First-principles data

ZrCl2 (space group P63/mmc) by r²SCAN+rVV10 -> formation enthalpy -2.04 eV/atom [experimental value: ZrCl2 (phase not stated): formation enthalpy = -502 kJ/mol, or -1.734 eV/atom (298.15 K)]
eta-Ni3Ti (space group P63/mmc, #194) by DFT (r2SCAN) -> formation enthalpy -0.47 eV/atom [experimental value: formation enthalpy = -140 kJ/mol, or -0.363 eV/atom (D024)]
rock-salt scandium bismuthide, no spin by DFT (r2SCAN) -> formation enthalpy -0.84 eV/atom
Ruddlesden-Popper Ba2ZrO4 (space group I4/mmm) by r²SCAN+rVV10 -> formation enthalpy -3.45 eV/atom
MgCu2O4 (space group I41/a, #88) by DFT (r2SCAN) -> formation enthalpy -1.28 eV/atom
lithium nitridotungstate (space group P42/nmc, #137) by DFT (r2SCAN) -> formation enthalpy -0.91 eV/atom
Ni3Dy2Si5 (space group Ibam, #72) by DFT (r2SCAN) -> formation enthalpy -0.82 eV/atom
GaAgP2Se6 (space group Pbca, #61) by r²SCAN+rVV10 -> formation enthalpy -0.28 eV/atom
Ga2TeSe2 (space group I41md, #109) by DFT (r2SCAN) -> formation enthalpy -0.62 eV/atom
Mn4GaAl (space group P-1) by DFT (r2SCAN) -> formation enthalpy -0.19 eV/atom
Ni3Sr3Si7 (space group Amm2, #38) by DFT (r2SCAN) -> formation enthalpy -0.49 eV/atom
Pd2Au5Zn (space group P4mm) by DFT (r2SCAN) -> formation enthalpy -0.17 eV/atom
La3PI3 (space group I4132, #214) by DFT (r2SCAN) -> formation enthalpy -1.71 eV/atom
Ag4Mg6La (space group P-6m2, #187) by DFT (r2SCAN) -> formation enthalpy -0.20 eV/atom
PbGe2As3 (space group C2/m) by optB86b-vdW -> formation enthalpy 0.08 eV/atom